First-principles data

compound & case & method & remark & result \\
\hline
P21/c monoclinic phase of Hf$_{0.5}$Zr$_{0.5}$O$_{2}$ with Sr dopants at 6.25% of cation sites and charge-neutralizing O vacancies at 3.12% of sites & epitaxially strained to the (001) plane of the polar phase at +2% biaxial strain, in its own lowest-energy orientation, single Hf$_{15}$Zr$_{15}$Sr$_{2}$O$_{62}$ SQS & r2SCAN+rVV10 & - & density 7.683 g/cm³; effective polar phonon frequency 335 cm-1 \\
gas-phase dissociative ionization e⁻ + Ge(OH)(iPr-amd) → Ge(iPr-amd) + OH⁺ + 2 e⁻ & iPr-amd: N,N'-diisopropylacetamidinato & r2SCAN-D4//ωB97X-D3(BJ) & not checked against measurements & thermochemical threshold energy at 0 K 16.98 eV \\
the reaction SiI2N(C(CH3)(NCH(CH3)2))(CH(CH3)2)* → SiIN(C(CH3)(NCH(CH3)2))(CH(CH3)2)* + I* on Co/Si-terminated CoSi2(110) & - & rev-vdW-DF2 & this method missed its lab check; the saddle has no imaginary mode on a rigid slab & activation barrier from the adsorbed reactant 0.19 eV \\
Y$_{2}$O$_{3}$ in the amorphous state & reaction Y-O + HBr → Y-Br + H-O of one molecule with one Y-O bond, one representative scissile bond (2.2 Å), attacked Y centre bound to 6 O, leaving-group O bound to 4 Y at 104°, 106° and 134° to the scissile bond & r2SCAN+rVV10 & this method missed its lab check on reaction energies; a learned potential made the glass; other bonds change too; the search is unsure in glasses with a metal; the molecule falls apart with no barrier; the attacked bond doesn't fully break & reaction energy (from the free gas and the empty glass, negative if favourable) 0.03 eV \\
TiN(001)–amorphous HfO$_{2}$–TiN(001) junction & N atom (bonded to 3 Hf at 2.03 to 2.15 Å and 1 Ti at 2.14 Å; 0.1 Å from the defect's centre; 2.1 Å into the amorphous HfO2 from the electrode's outer plane) at an O vacancy (2.2 Å into the amorphous HfO2 from the electrode's outer plane) in a stack & PBEsol ΔSCF on r2SCAN geometries & atoms' shifts narrowly missed their lab check; one small model of the interface; the stack has a lower, rebuilt form; includes a wider rearrangement of the stack; atoms move off their sites & core-level N 1s binding energy (from the Fermi level, calibrated to one measured line) 396.97 eV; core-level N 1s binding-energy shift (relative to the mean line inside the electrode without the defect) -0.39 eV; initial-state part of the N 1s shift (relative to the mean line inside the electrode without the defect) -0.89 eV; final-state (screening) part of the N 1s shift (relative to the mean line inside the electrode without the defect) 0.50 eV \\
Si dangling bond (backed by three C) with B in place of the Si near the interface of SiO2 on the polar faces of 4H-SiC (model 3) & d = 0.7 Å into 4H-SiC, interface 1: SiO$_{2}$/Si-face 4H-SiC(0001) & HSE06 & one site in one model & net spin moment (charge state 0) 0.00 μB; length of the B atom's shortest bond, to C (charge state 0) 1.631 Å; intrinsic atomic orbital (IAO) charge of the B atom (charge state 0) 0.23 e \\
Ir/Ag(100), single adatom at a close-packed step & - & transition-state theory on r2SCAN+rVV10 & this method missed its lab check on barriers; the adatom is metastable, as it's lower once it enters or rearranges the surface & rate per path of descending the step by a hop (25 °C) 3.7e-11 s⁻¹; rate per path of descending the step by a hop (100 °C) 1.6e-06 s⁻¹; rate per path of descending the step by a hop (250 °C) 0.31 s⁻¹; rate per path of descending the step by a hop (400 °C) 260 s⁻¹ \\
HfO$_{2}$-covered Si(001) & Hf atom (bonded to 5 O at 2.02 to 2.18 Å; 2.1 Å from the defect's centre; 2.5 Å into the amorphous HfO2 from the interface) at an O vacancy (charge 0; 2.7 Å into the amorphous HfO2 from the interface) in a stack & HSE06 & one small model of the interface & intrinsic-atomic-orbital (IAO) charge of Hf (ground state) 1.31 e \\
additional cobalt atom in the amorphous Y$_{2}$Si$_{2}$O$_{7}$ matrix & net charge +1, mean of per-cell minimum-energy sites & r²SCAN & a learned potential made the glass & Bader charge of Co 0.80 e; net spin moment 2 μB \\
aluminum nitride & vacancy–hafnium complex (Vac$_\text{N}$–Hf$_\text{Al}$), most stable geometry for each charge state & DD-r2SCAN & not checked against measurements & transition level above valence band (+1/0) 3.82 eV; pressure coefficient of the transition level's height above the valence band (+1/0) 3 meV/GPa; pressure coefficient of the transition level's depth below the conduction band (+1/0) 41 meV/GPa \\
c-boron nitride & carbon incorporated on the nitrogen sublattice (C$_\text{N}$), net magnetization 0 μB (q = +1), 1 μB (q = 0) & DD-r2SCAN & - & mass-weighted displacement ΔQ between the charge states (+1/0) 0.95 amu^½ Å; largest displacement of an atom between the charge states (+1/0) 0.20 Å \\
gaseous Ta(OH)4Br & - & ωB97X-D3(BJ) & - & dipole moment 1.32 D \\